DFT results

compound & space group & system & method & result \\
\hline
tetragonal SrO2 & No. 139 & - & hybrid DFT (HSE06) & theoretical band gap 4.67 eV \\
tetragonal Ga2SbP & No. 122 & - & HSE06+D3 & energy of formation -0.31 eV/atom \\
tetragonal Sr2NiMoO6 & - & (100) slab & DFT (r2SCAN) & ionization energy 5.60 eV \\
orthorhombic LiCaAs & No. 62 & - & Boltzmann equation in r²SCAN & share of the lattice thermal conductivity that is tunnelling between modes at 300 K by the Boltzmann equation in r2SCAN 3.00 %; ratio of the best direction's lattice thermal conductivity to the worst's at 300 K by the Boltzmann equation in r2SCAN 1.54; lattice thermal conductivity in its worst direction at 300 K by the Boltzmann equation in r2SCAN 4.04 W/(m K); mean width of the phonons, as a share of their frequency, at 300 K by the Boltzmann equation in r2SCAN 1.40 %; mean lattice thermal conductivity at 300 K by the Boltzmann equation in r2SCAN 5.30 W/(m K) \\
hexagonal GeTe2 & No. 194 & - & r²SCAN+D4 & density 5.70 g/cm³; energy above competing phases 162 meV/atom; states at Fermi level 0.61 per eV per atom \\
tetragonal LaAgOTe & No. 129 & - & DFT (r2SCAN) & lattice thermal conductivity in r2SCAN at 300 K in the best direction 1.72 W/(m K) \\
orthorhombic Cr3Rh7 & No. 38 & gap: HSE06, wavelength: 365, period: 100, width: 30, height: 150 & Meep, on r²SCAN & wire-grid extinction ratio at 365 nm 35.5 dB; wire-grid transmittance at 365 nm 72 % \\
tetragonal AgPN2 & No. 122 & - & DD-r²SCANH with spin-orbit coupling & excess of the least direct gap over the band gap by DD-r2SCANH 0.77 eV \\
cubic Rb2NaGaF6 & No. 225 & - & hybrid DFT (HSE06) & lattice thermal conductivity in its best direction at 300 K by the Boltzmann equation in HSE06 2.02 W/(m K); rise in the lattice thermal conductivity in HSE06 at 300 K with one isotope of each element 0.2 % \\
rhombohedral Sn5Te6 & No. 166 & (0001) slab & r²SCAN+rVV10 & work function 5.07 eV \\
tetragonal Hg2CdZnS4 & No. 121 & - & r²SCAN+rVV10 & volume 23.7 Å³/atom \\
monoclinic MgB2O4 & No. 15 & - & DFT (r2SCAN) & density 3.34 g/cm³; energy above competing phases 41 meV/atom; cohesive energy 6.33 eV/atom \\
hexagonal NbV2B6 & No. 191 & - & DFT (r2SCAN) & density 5.81 g/cm³; energy above competing phases 12 meV/atom; cohesive energy 6.64 eV/atom; states at Fermi level 0.37 per eV per atom \\
orthorhombic HgSiN2 & No. 33 & (110) slab & DFT (r2SCAN) & ionization energy 5.39 eV \\
LaPdSbO6 & P312 & - & DFT (r2SCAN) & lattice thermal conductivity along a at 300 K by the Boltzmann equation in r2SCAN 9.98 W/(m K); lattice thermal conductivity along b at 300 K by the Boltzmann equation in r2SCAN 9.98 W/(m K); lattice thermal conductivity along c at 300 K by the Boltzmann equation in r2SCAN 7.09 W/(m K); free path beyond which half of the heat is carried at 300 K by the Boltzmann equation in r2SCAN 32.7 nm; mean lattice thermal conductivity with one isotope of each element at 300 K by the Boltzmann equation in r2SCAN 9.07 W/(m K); share of the heat-carrying phonons' scattering that is by four-phonon collisions at 300 K by the Boltzmann equation in r2SCAN 4.0 % \\
triclinic CaAl2Ge2O8 & No. 2 & - & r²SCAN+rVV10 & shear modulus 34 GPa; Young's modulus 90 GPa \\
orthorhombic In3SbTe2 & No. 71 & - & r²SCAN+rVV10 & bulk modulus 54 GPa \\
orthorhombic Ti3Co3Ga & No. 63 & - & DFT (r2SCAN) & coherence length without defects in r2SCAN 344 nm; London penetration depth without defects 78 nm; product of λ and the phonons' mean square energy in r2SCAN 205 meV²; logarithmic mean energy of the phonons that couple in r2SCAN 16.9 meV \\
rhombohedral SrSnO3 & No. 148 & - & DFT (r2SCAN) & bulk modulus 124 GPa \\
Zr8C3N2 & C2/m & - & DFT (r2SCAN) & theoretical band gap 0.00 eV \\
tetragonal CuInTe2 & No. 122 & - & Meep, on r²SCAN with the gap of HSE06 & contrast of the mask's dense lines 94.7 %; mask's difference in best focus between two pitches 6.0 nm \\
tetragonal CaRuRhSi2 & No. 119 & - & DFT (r2SCAN) & energy of formation -0.93 eV/atom \\
hexagonal ScOsGe & No. 189 & - & DFT (r2SCAN) & volume 16.1 Å³/atom \\
spinel Cu2GeO4 & I41/amd & - & r²SCAN+U & bulk modulus 122 GPa \\